Computed values

According to r2SCAN, H interstitial in amorphous In-Ga-Mg-O (In:Ga:Mg = 1:1:1) (average for O sites with 2 In, 1 Ga and 1 Mg nearest neighbors) (remark: a learned potential made the glass; not checked against measurements) has an energy referenced to the average over O sites, charge +1 of 0.19 eV.

According to r2SCAN, hydrogen interstitial (H_i) in amorphous In-Sn oxide with In:Sn = 5:1 (mean of O bonded to 2 In and 2 Sn) (remark: a learned potential made the glass; not checked against measurements) has an energy referenced to the average over O sites, charge +1 of 0.47 eV.